Task: estimate the transition-state theory on r²SCAN+rVV10 result for MoOCl4 adsorbed on a full inhibitor layer of aniline (bound by aniline → C6H6N* + ½ H2; 2.7 per nm²) on bare W(110) slab (in-plane cell area 1.48 nm²) (remark: not checked against measurements; the inhibitors move aside, over an unknown barrier; with estimated vibrations).
Answer: Arrhenius activation energy for molecular desorption (400 °C) 3.38 eV, log10 of the pre-exponential factor for molecular desorption in s⁻¹ at 400 °C 18.0, log10 of the first-order rate constant for molecular desorption in s⁻¹ at 250 °C -14.6, log10 of the first-order rate constant for molecular desorption in s⁻¹ at 400 °C -7.3 and log10 of the first-order rate constant for molecular desorption in s⁻¹ at 550 °C -2.7

Task: estimate the transition-state theory on optB88-vdW//r²SCAN+rVV10 result for tris(methylcyclopentadienyl)yttrium adsorbed on OH-terminated amorphous SiO2 (4.1 OH nm⁻²) (in-plane cell area 1.45 nm²) (remark: not checked against measurements; one patch of a glass that a learned potential made; the slab has a lower form).
Answer: Arrhenius activation energy for molecular desorption (250 °C) 1.61 eV, log10 of the first-order rate constant for molecular desorption in s⁻¹ at 150 °C 0.2, log10 of the first-order rate constant for molecular desorption in s⁻¹ at 250 °C 3.9, log10 of the first-order rate constant for molecular desorption in s⁻¹ at 350 °C 6.4 and log10 of the first-order rate constant for molecular desorption in s⁻¹ at 450 °C 8.2

Task: estimate the transition-state theory on r²SCAN+rVV10 result for bis(ethylcyclopentadienyl)ruthenium adsorbed on a full inhibitor layer of (dimethylamino)dimethyl(octyl)silane (bound by SiMe2(nOct)(NMe2) → SiC12H28N* + ½ H2; 1.1 per nm²) on clean TiN(100) surface (in-plane cell area 1.78 nm²) (remark: not checked against measurements; its electronic state is in doubt; with estimated vibrations).
Answer: Arrhenius activation energy for molecular desorption (250 °C) 0.57 eV, log10 of the pre-exponential factor for molecular desorption in s⁻¹ at 250 °C 18.2, log10 of the first-order rate constant for molecular desorption in s⁻¹ at 150 °C 11.4 and log10 of the first-order rate constant for molecular desorption in s⁻¹ at 250 °C 12.8

Task: estimate the transition-state theory on r²SCAN+rVV10 result for HfCl4 adsorbed on a full inhibitor layer of imidazole (bound by imidazole → C3H3N2* + ½ H2; 6.1 per nm²), less one molecule per cell, on bare Cu(111) slab (in-plane cell area 1.48 nm²) (remark: not checked against measurements; with estimated vibrations).
Answer: Arrhenius activation energy for molecular desorption (250 °C) 0.81 eV, log10 of the pre-exponential factor for molecular desorption in s⁻¹ at 250 °C 16.8, log10 of the first-order rate constant for molecular desorption in s⁻¹ at 150 °C 7.2, log10 of the first-order rate constant for molecular desorption in s⁻¹ at 250 °C 9.1 and log10 of the first-order rate constant for molecular desorption in s⁻¹ at 350 °C 10.3

Q: What does transition-state theory on optB88-vdW//r²SCAN+rVV10 give for bis(ethylcyclopentadienyl)ruthenium adsorbed on a full inhibitor layer of (diethylamino)trimethylsilane (bound by SiMe3(NEt2) → SiC7H18N* + ½ H2; 1.9 per nm²), less one molecule per cell, on bare Ru(0001) slab (in-plane cell area 1.57 nm²) (remark: not checked against measurements; the inhibitors move aside, over an unknown barrier; with estimated vibrations)?
A: The Arrhenius activation energy for molecular desorption (250 °C) is 2.58 eV, the log10 of the first-order rate constant for molecular desorption in s⁻¹ at 150 °C is -12.3, the log10 of the first-order rate constant for molecular desorption in s⁻¹ at 250 °C is -6.4 and the log10 of the first-order rate constant for molecular desorption in s⁻¹ at 350 °C is -2.4.

Task: estimate the transition-state theory on r²SCAN+rVV10 result for Mo(CO)6 adsorbed on a full inhibitor layer of N,N-dimethylaniline (bound by PhNMe2 → C8H10N* + ½ H2; 2.0 per nm²), less one molecule per cell, on bare Mo(110) (1.54 nm² cell) (remark: not checked against measurements; the adsorbed molecule has taken so much charge that it has all but reacted; with estimated vibrations).
Answer: Arrhenius activation energy for molecular desorption (250 °C) 5.64 eV, log10 of the pre-exponential factor for molecular desorption in s⁻¹ at 250 °C 20.5, log10 of the first-order rate constant for molecular desorption in s⁻¹ at 150 °C -46.7, log10 of the first-order rate constant for molecular desorption in s⁻¹ at 250 °C -33.8 and log10 of the first-order rate constant for molecular desorption in s⁻¹ at 350 °C -25.1

Task: estimate the transition-state theory on HSE06-D3(BJ)//r²SCAN+rVV10 result for trichloro(cyclopentadienyl)hafnium adsorbed on a full inhibitor layer of aniline (bound by aniline + OH* → C6H6N* + H2O; 4.2 per nm²), less one molecule per cell, on amorphous HfO2 with 6.7 OH per nm² (1.19 nm² cell) (remark: not checked against measurements; one patch of a glass that a learned potential made; with estimated vibrations).
Answer: Arrhenius activation energy for molecular desorption (250 °C) 0.81 eV, log10 of the first-order rate constant for molecular desorption in s⁻¹ at 150 °C 8.0, log10 of the first-order rate constant for molecular desorption in s⁻¹ at 250 °C 9.9 and log10 of the first-order rate constant for molecular desorption in s⁻¹ at 350 °C 11.2

Task: estimate the transition-state theory on r²SCAN+rVV10 result for MoO2Cl2 adsorbed on a full inhibitor layer of trimethoxy(phenyl)silane (bound by SiPh(OMe)3 + H* → SiC8H11O2* + CH4O; 1.8 per nm²) on OH-terminated amorphous Al2O3 (7.2 OH nm⁻²) (in-plane cell area 1.11 nm²) (remark: not checked against measurements; one patch of a glass that a learned potential made; the slab has a lower form; with estimated vibrations).
Answer: Arrhenius activation energy for molecular desorption (400 °C) 0.81 eV, log10 of the pre-exponential factor for molecular desorption in s⁻¹ at 400 °C 18.5, log10 of the first-order rate constant for molecular desorption in s⁻¹ at 250 °C 10.7 and log10 of the first-order rate constant for molecular desorption in s⁻¹ at 400 °C 12.4